DFT results

compound & symmetry & method & remark & energy of mixing from MgV2O5 and CaV2O5 in the Cmcm structure [meV/atom] \\
\hline
Ca1 Mg1 O10 V4 & Amm2 & Hartree-Fock & doubtful: the cell and its end members may not have kept one structure & 21.89 \\